DFT results

compound  method  remark  result
amorphous Fe0.46Co0.31B0.23  r2SCAN meta-GGA  a learned potential made the glass  ρ 7.661 g/cm^3; average CN 12.215; mean bond length ⟨d⟩ 2.435 Å; formation energy per atom -0.012 eV per atom
amorphous Hf0.52Si0.39Nb0.09O2.045  r²SCAN+rVV10  a learned potential made the glass  ρ 5.884 g/cm^3; Young's modulus of elasticity 95.366 GPa; mean coordination of the cations 5.196; mean bond length ⟨d⟩ 1.942 Å; formation energy per atom -3.303 eV per atom
amorphous Zr0.67N0.33  r2SCAN meta-GGA  a learned potential made the glass; some cells are partly ordered  ρ 6.50 g/cm^3
amorphous Sn69W16Zn15 oxide  r²SCAN+rVV10  a learned potential made the glass  ρ 6.370 g/cm^3; Young's modulus of elasticity 102.517 GPa; mean coordination of the cations 5.500; mean bond length ⟨d⟩ 2.019 Å; formation energy per atom -1.803 eV per atom